Computed values

[DFT-PBEsol] Mg3Sc4Hf (space group P4/mmm), neutral missing Sc atom (next to 8 Mg and 4 Sc), 32 atoms per supercell, pure elements as reference: defect formation energy = 1.6 eV
[PET-OMAD-S (machine-learned potential)] Ba4Ag3Cu (space group Pmm2), neutral C interstitial, 32-atom cell, from the pure elements: defect formation energy = 1.9 eV
[DFT (r2SCAN)] YHfGe (space group P4/nmm), neutral missing Hf atom, 24 atoms per supercell, pure elements as reference: defect formation energy = 1.8 eV
[DFT (LDA)] TiPdNi4 (space group F-43m), neutral Pd-on-Ti antisite, 24 atoms per supercell, pure elements as reference (remark: doubtful: it includes the strain energy of another functional's geometry): defect formation energy = 2.4 eV